We ran DFT (PBEsol) on the band of the skeletal bend at CH bonded to two C and Hf (mixed with the bend of CH bonded to two C and Hf; skeletal bend at Hf bonded to six C and two O; the highest in wavenumber of 3 such; one mode per cell) at the reacting site after the step O-H* + Hf(MeCp)2Me(OMe) → O-Hf(MeCp)Me(OMe)* + MeCpH on hydroxylated (101) face of α-cristobalite SiO2 with 4.9 OH nm⁻² present as single silanols (slab model with a cell area of 1.6 nm²) (remark: not checked against measurements; the product may have lower forms; rough, from few k-points) and found that its in-plane IR intensity per cell (x + y) is 7.4 km/mol.